## aqueous cleavage of the Si-Si bond of SiH2(OH)-SiH2PH2 (a cluster model of phosphorus-doped silicon) by HF2⁻, associative pathway, 3 additional explicit waters, etchant concentration 1 mol/L
LC-ωPBE-D3(BJ)/SMD//B3LYP-D4 results
remark: this method missed its lab check
free energy of the pre-reaction complex with respect to the isolated reactants at 25 °C: 23.5 kJ mol⁻¹
G_rel of the 1st TS (Si–F formation with 2-fold H transfer, 25 °C, separated reactants as reference): 63.3 kJ mol⁻¹
ΔG(INT1, adduct) at 25 °C relative to separated reactants: 38.8 kJ mol⁻¹
G_rel(TS2) for Si-Si scission and H transfer (T = 25 °C, isolated reactants = 0): 88.0 kJ mol⁻¹
ΔG(separated reactants → Int2) at 25 °C, with the bond cleaved and a new substituent on the central atom: 73.8 kJ mol⁻¹
free energy of the product complex with respect to the isolated reactants at 25 °C: -87.3 kJ mol⁻¹

## the aqueous cleavage of the Si-O bond of Si(OH)3-OHf(OH)3 (a cluster model of a silicate of Hf) by water (helped by H3PO4), 3 further explicit waters, etchant at 1 mol/L, associative path
ωB97M-V/C-PCM//B3LYP-D4 results
remark: this method missed its lab check; includes the metal's uptake of water; the metal may hold too few waters; forms with a further bridge, which can be much lower, were left out
free energy of the pre-reaction complex with respect to the isolated reactants at 25 °C: -95.8 kJ mol⁻¹
ΔG at 25 °C from the separated reactants to the first transition state (Si–O bond formation with hydrogen transfer): -5.0 kJ mol⁻¹
ΔG(INT1, adduct) at 25 °C relative to separated reactants: -17.5 kJ mol⁻¹
relative Gibbs energy of TS2 (hydrogen transfer, 25 °C, separated reactants as zero): -6.8 kJ mol⁻¹
relative Gibbs energy of the adduct INT2 (25 °C, separated reactants as zero): -4.5 kJ mol⁻¹
free energy of the product complex with respect to the isolated reactants at 25 °C: -91.0 kJ mol⁻¹

## HF2⁻ attack on a SiH2F-GeH3 cluster representing SiGe with Si–Ge bond rupture in aqueous medium, associative pathway, 3 additional explicit waters, etchant concentration 1 mol/L
r²SCAN-D4/SMD//B3LYP-D4 results
remark: this method missed its lab check
free energy of the pre-reaction complex with respect to the isolated reactants at 25 °C: 24.1 kJ mol⁻¹
ΔG(INT1, adduct) at 25 °C relative to separated reactants: 9.4 kJ mol⁻¹
G(TS2) − G(separated reactants) for the Si–Ge bond-breaking step at 25 °C: 45.3 kJ mol⁻¹
ΔG(separated reactants → Int2) at 25 °C, with the bond cleaved and a new substituent on the central atom: 37.2 kJ mol⁻¹
Gibbs free energy change from the separate reactants to transition state 3 (forming the Si–F bond and transferring H) at 25 °C: 36.8 kJ mol⁻¹
ΔG(INT3) vs. separated reactants (bond broken, new group on the center, 25 °C): 15.6 kJ mol⁻¹

## Si–Si bond breaking by F⁻ attack on Si(SiH3)2(OH)-SiH3 in water (cluster model for Si), 1 further explicit water, etchant at 1 mol/L, associative path
ωB97M-V/SMD//B3LYP-D4 results
remark: this method missed its lab check; with so few waters the separated reactants lie too high, so the etchant seems too reactive
free energy of the pre-reaction complex with respect to the isolated reactants at 25 °C: -11.2 kJ mol⁻¹
Gibbs free energy change at 25 °C from the separated reactants to transition state 1 (Si-F bond-forming step): 1.3 kJ mol⁻¹
ΔG(INT1, adduct) at 25 °C relative to separated reactants: -4.4 kJ mol⁻¹
Gibbs free energy of TS2 (Si–Si bond cleavage) relative to the separated reactants at 25 °C: 19.1 kJ mol⁻¹
ΔG(separated reactants → Int2) at 25 °C, with the bond cleaved and a new substituent on the central atom: 11.0 kJ mol⁻¹
free energy of the product complex with respect to the isolated reactants at 25 °C: -85.0 kJ mol⁻¹

## cleavage of the Ge–H bond in the SiGe cluster model Ge(SiH3)2(OH)–H by HF in aqueous solution, associative pathway, 3 additional explicit waters, etchant concentration 1 mol/L
ωB97M-V/SMD//B3LYP-D4 results
remark: this method missed its lab check
free energy of the pre-reaction complex with respect to the isolated reactants at 25 °C: 17.9 kJ mol⁻¹
G_rel of the 1st TS (Ge–F formation with 4-fold H transfer, 25 °C, separated reactants as reference): 63.2 kJ mol⁻¹
free energy of the adduct intermediate relative to the isolated reactants at 25 °C: 4.9 kJ mol⁻¹
Gibbs free energy of TS2 (Ge–H cleavage and 4 H transfers) relative to the separated reactants at 25 °C: 125.9 kJ mol⁻¹
free energy of the product complex with respect to the isolated reactants at 25 °C: -4.8 kJ mol⁻¹

## the aqueous cleavage of the Si-N bond of Si(NHSiH3)(OH)2-NHSiH3 (a cluster model of silicon nitride) by HF, 3 further explicit waters, etchant at 1 mol/L, associative path
r²SCAN-D4/SMD//B3LYP-D4 results
remark: this method missed its lab check
free energy of the pre-reaction complex with respect to the isolated reactants at 25 °C: 22.7 kJ mol⁻¹
Gibbs free energy change at 25 °C from the separated reactants to transition state 1 (Si-F bond-forming step): 49.1 kJ mol⁻¹
ΔG(INT1, adduct) at 25 °C relative to separated reactants: -12.1 kJ mol⁻¹
relative Gibbs energy of the adduct INT2 (25 °C, separated reactants as zero): -9.0 kJ mol⁻¹
G(TS2) − G(separated reactants) for the Si–N bond-breaking step at 25 °C: -5.5 kJ mol⁻¹
free energy of the product complex with respect to the isolated reactants at 25 °C: -38.2 kJ mol⁻¹

## the aqueous oxidation of the Si-H bond of SiH-H on an edge of a ten-atom cage cut from silicon and capped with H, as on a (100) face (a cluster model of silicon) by peracetic acid, 3 further explicit waters, etchant at 1 mol/L, multistep oxidation
r²SCAN-D4/SMD//B3LYP-D4 results
remark: this method missed its lab check
free energy of the pre-reaction complex with respect to the isolated reactants at 25 °C: 22.7 kJ mol⁻¹
free energy of the adduct intermediate relative to the isolated reactants at 25 °C: 79.4 kJ mol⁻¹
Gibbs free energy of TS2 (H–O formation, Si–H and O–O cleavage, H transfer) relative to the separated reactants at 25 °C: 84.9 kJ mol⁻¹
free energy of the product complex with respect to the isolated reactants at 25 °C: -385.9 kJ mol⁻¹

## aqueous cleavage of the Si-O bond of Si(CH3)2-O in the ring Si(CH3)2O(SiH2O)2 (a cluster model of a low-k organosilicate) by acid hydrolysis with H3O⁺, adduct-free direct pathway, 1 M etchant, 3 added explicit waters
ωB97M-V/SMD//B3LYP-D4 results
remark: this method missed its lab check; probably too high, as the hydronium must stay beside the bond
free energy of the pre-reaction complex with respect to the isolated reactants at 25 °C: 36.3 kJ mol⁻¹
Gibbs free energy of the transition state (Si–O formation, Si–O cleavage and 2 H transfers) relative to the separated reactants at 25 °C: 100.3 kJ mol⁻¹
free energy of the product complex with respect to the isolated reactants at 25 °C: 42.2 kJ mol⁻¹